Calculated properties

We ran r2SCAN on Sm(SeO3)Cl (Pnma) and found that its mean Bader charge (Sm) is 2.28 e, its mean Bader charge (Se) is 2.13 e, its mean Bader charge (Cl) is -0.77 e and its mean Bader charge (O) is -1.21 e.
When HfPd2Al5 (I4/mmm) is calculated with r2SCAN, the mean Bader charge (Hf) is 0.72 e, the mean Bader charge (Pd) is -1.99 e and the mean Bader charge (Al) is 0.65 e.